We ran HSE06 on K1 O6 Te1 V1 (space group P3, no. 143) and found that its calculated bandgap energy is 3.21 eV.
We ran HSE06+D3 on Bi2 S3 (space group Pnma, no. 62) and found that its calculated bandgap energy is 1.83 eV. Experimentally, it has a band gap of 1.3 eV (direct).
We ran r2SCAN+U+rVV10 on ScVO3 (space group Cc) and found that its calculated bandgap energy is 1.32 eV.
We ran HSE06 on Sr2SnTe3 (space group P-3m1) and found that its calculated bandgap energy is 1.86 eV.
When Bi2Sb2Te3Se3 (space group R3m) is calculated with HSE06, the calculated bandgap energy is 0.54 eV.
We ran r2SCAN on Al1 Th2 (space group I4/mcm, no. 140) and found that its calculated bandgap energy is 0.00 eV. Experiment gives it a band gap of 0 eV (C16 (Al2Cu type), a metal, no gap).
When Fe1 Na2 O4 (space group Fd-3m, no. 227) is calculated with PBE, the calculated bandgap energy is 0.85 eV.
We ran optB86b-vdW on Ag2 C1 O3 (space group P21/m, no. 11) and found that its calculated bandgap energy is 0.50 eV. In experiments on it, the band gap is 2.5 eV (monoclinic).
When HgCdTe2 (space group P-4m2) is calculated with HSE06, the calculated bandgap energy is 0.72 eV.
When Ge1 O2 (space group Pnma, no. 62) is calculated with HSE06, the calculated bandgap energy is 4.64 eV. In experiments on Ge1 O2 (rutile, P42/mnm), the band gap is 4.68 eV.
We ran HSE06 on Ba1 P3 (space group C2/m, no. 12) and found that its calculated bandgap energy is 1.13 eV.
We ran HSE06 on Cu1 Gd1 K2 Mo2 O10 (space group P-1, no. 2) and found that its calculated bandgap energy is 3.10 eV.
We ran HSE06 on BeGaAsTe (space group R3m) and found that its calculated bandgap energy is 1.58 eV.
When chalcopyrite BeGeP2 is calculated with HSE06, the calculated bandgap energy is 1.61 eV.
When Ac2 Mg3 P4 (space group P3m1, no. 156) is calculated with r2SCANh, the calculated bandgap energy is 1.17 eV.
We ran r2SCAN on F4 Pb1 (space group I41/a, no. 88) and found that its calculated bandgap energy is 2.32 eV.